{"compound": "YV₂Co₂", "space_group": "I4/mmm", "method": "DFT-PBEsol", "heat of formation [eV/atom]": -0.2}
{"compound": "CsPbI3", "space_group": "Cmcm", "method": "DFT (r2SCAN)", "calculated density [g/cc]": 5.092, "average nearest-neighbour interatomic distance [Å]": 3.375, "a-axis length [Å]": 4.783, "unit cell dimension b [Å]": 15.84, "c-axis lattice parameter [Å]": 12.41, "⟨d⟩ from the Cs site to its 8 NNs [Å]": 3.959}
{"compound": "C₇H₅As", "space_group": "Pc", "method": "optB88-vdW", "remark": "doubtful: it includes the strain energy of another functional's geometry", "heat of formation [eV/atom]": 0.3}
{"compound": "C5H5F3Zr", "space_group": "P21/m", "system": "at 1.5 GPa", "method": "rVV10", "theoretical band gap [eV]": 4.1}